formula & space group & functional & result \\
\hline
BeSiF$_6$ & R-3, rhombohedral & HSE06 & computed least direct gap 11.27 eV \\
RbCu$_2$I$_3$ & Cmcm, orthorhombic & HSE06 & computed least direct gap 3.60 eV \\
Tl$_2$SeO$_3$ & C2, monoclinic & HSE06 & computed least direct gap 4.00 eV \\
AcBO$_3$ & R3m, rhombohedral & HSE06 & computed least direct gap 6.16 eV \\
Rb$_3$BP$_2$ & C2/c, monoclinic & HSE06 & computed least direct gap 2.59 eV \\
LiGeBr3 & R3c & r2SCAN+rVV10 & computed least direct gap 3.05 eV \\
Cd$_2$GeS$_4$ & I-42m, tetragonal & PBEsol & computed least direct gap 2.07 eV \\
Na$_2$CuAs & Cmcm, orthorhombic & r2SCAN+rVV10 & computed least direct gap 0.96 eV \\
RbBiCl$_3$F & Pmma, orthorhombic & HSE06 & computed least direct gap 4.32 eV \\
trirutile LiNbWO$_6$ & - & HSE06 & computed least direct gap 3.98 eV \\
CdSb$_2$O$_6$ & P-31m, trigonal & HSE06 & computed least direct gap 3.98 eV; density 6.47 g/cm³; energy above competing phases -66 meV/atom \\
KClF & I4/mmm, tetragonal & HSE06 & computed least direct gap 4.63 eV; density 2.26 g/cm³; energy above competing phases -2 meV/atom \\